Formula; Space group; Method; Remark; Result
TlCuZrSe3; Cmcm; r2SCAN meta-GGA; -; gravimetric heat capacity at constant volume (298 K) 0.242 kJ/(kg K)
Ti2TlC; P63/mmc; r2SCAN + spin-orbit coupling; The undoped crystal's own electrons and holes change the coefficient by 10 μV/K or more up to 10²¹ per cm³ at 300 K, up to 10²¹ at 600 K and up to 10²¹ at 900 K, and the second set's often at heavier doping and lower temperature too. Those values hang on the overlap, and on giving electrons and holes the same relaxation time. r2SCAN can close a real gap. HSE06 gives these bands no gap; "carrier concentration n = p in the undoped material at 300 K 9.2e+21 cm⁻³; carrier concentration n = p in the undoped material at 600 K 9.2e+21 cm⁻³; carrier concentration n = p in the undoped material at 900 K 9.1e+21 cm⁻³"